Calculated properties

Bi2BaO4 [#12] | G0W0 with spin-orbit coupling | theoretical energy gap 4.0 eV
GaTiFe2 [#225] | r²SCAN | crystal density 7.19 g/cc | signed distance to the hull of all other phases (positive above) 106 meV atom⁻¹ | cohesion energy 4.39 eV atom⁻¹ | DOS at EF 1.40 per eV per atom
Al3AsTe3 [#8] | r2SCAN+rVV10 | atomic volume 29 Å³ per atom
ZnGeAsP [#24] | HSE06 | theoretical lowest direct bandgap 1.76 eV | theoretical band gap with SOC 1.61 eV
WSrN3 [#14], (010) surface | r²SCAN | surface energy γ 1.0 J m⁻²
Sn2CdBeP4 [#121] | the study of doping limits (r2SCAN, against HSE06's band edges) | p-type Fermi-level pinning energy above the valence-band maximum 0.31 eV | n-type pinning energy below the CBM -0.28 eV | doping limit (lesser of n-type and p-type) -0.28 eV
Cu3SiTe4 [#121] | r²SCAN | E_f -0.1 eV atom⁻¹
InCaI3 [#63] | HSE06 | theoretical energy gap 3.5 eV